Simulation summary

With r2SCAN, we obtain for monoclinic PaTaO₅ (protactinium tantalum oxide) (C2/c) a formation energy per atom of -3.50 eV/atom. With r2SCAN, we obtain for trigonal Pt$_{2}$MgCaP$_{2}$ (No. 164) a K$_{0}$ of 105 GPa. With r2SCAN, we obtain for monoclinic Al$_{2}$SrO$_{4}$ a depth of the hole polaron level of 2.50 eV and a stabilisation energy of the self-trapped hole relative to the delocalised hole of 1.03 eV. Calculations on tetragonal Sr$_{2}$BaSiO$_{5}$ (No. 140) with r2SCAN yield an atomic volume of 14.9 Å^3/atom. Calculations on tetragonal Pt$_{2}$BaS$_{3}$ (No. 92) with HSE06 yield a formation energy per atom of -1.19 eV/atom. With r2SCAN, we obtain for orthorhombic WTiN$_{2}$ (No. 62) an elongation of the Wulff shape of 1.1, a degree of flatness of the equilibrium particle shape of 1.01, a Wulff area fraction of the main facet family of 34 %, an area-weighted mean surface energy from the Wulff construction of 1.81 J m⁻², a nanoparticle formation energy (size 5 nm) of -0.879 eV/atom and a sphericity of the Wulff shape of 0.94. Calculations on the (01-2) facet of triclinic Zn$_{8}$Ge$_{4}$Si$_{4}$BiP$_{15}$ (No. 1) with r2SCAN yield a surface energy σ of 0.85 J m⁻². Calculations on tetragonal AlPt$_{3}$Fe$_{2}$ (No. 123) with r2SCAN yield a shear modulus μ of 96 GPa and a Young's modulus of elasticity of 251 GPa. Calculations on Ba16WGe16Si15 (R3) with r2SCAN yield a net magnetic moment μ of 0.00 Bohr magnetons per atom. With QSGW with the vertex, we obtain for monoclinic Sn$_{2}$Zn$_{2}$Sb$_{3}$P (No. 5) a vertex-corrected QSGW band gap of 0.59 eV and a minimum direct band gap from QSGW with vertex corrections of 0.59 eV. Calculations on the (110) facet of tetragonal AlLiO$_{2}$ (No. 122) with r2SCAN (remark: on (110), next to Al and O) yield an activation barrier E$_{a}$ for H$_{2}$(ads) dissociation calculated with the r2SCAN functional of 0.58 eV, a dissociative adsorption barrier of gas-phase H$_{2}$ (r2SCAN) of 0.308 eV, a r2SCAN dissociative adsorption energy of H$_{2}$ (adjacent fragments) of -1.34 eV and a r2SCAN transition-state energy for H$_{2}$ dissociation of 0.31 eV. Calculations on orthorhombic NiHoGe$_{3}$ (No. 65) with r2SCAN yield a shear modulus μ of 68 GPa and a Young's modulus of elasticity of 168 GPa.